With rVV10, we obtain for monoclinic In3GaAsN2Sb (Cm, No. 8) (remark: doubtful: it includes the strain energy of another functional's geometry) a mixing enthalpy with respect to Cm In3GaAs3Sb and Cm In3GaN3Sb of -10.12 meV atom⁻¹.